At the HSE06+D3 level, Rb2SeS4 (No. 5) shows an enthalpy of formation of -0.65 eV per atom.

According to r2SCAN, Ag8Mo3O12(AsO4) (No. 115) has an enthalpy of formation of -1.17 eV per atom.

At the r²SCAN+rVV10 level, Ag2Nb3O7F3 (No. 9) shows an enthalpy of formation of -2.49 eV per atom.

According to r2SCAN, BaPb7Zr7TcO24 (R3) has an enthalpy of formation of -2.67 eV per atom.

As measured, PoO2 (Fm-3m) has a formation enthalpy of -60 kcal/mol (298 K). At the r²SCAN0 level, PoO2 (Fm-3m) shows an enthalpy of formation of -0.87 eV per atom.

Experiment gives SnS (Pnma) a formation enthalpy of -100.4 kJ/mol, or -0.5203 eV/atom (298 K, marked uncertain). At the r²SCAN+rVV10 level, SnS (tin(II) sulfide) (No. 198) shows an enthalpy of formation of -0.47 eV per atom.

According to r²SCAN+rVV10, Os3IrGaSi3 (No. 146) has an enthalpy of formation of -0.35 eV per atom.

According to r2SCAN, Pt5InSi (No. 123) has an enthalpy of formation of -0.50 eV per atom.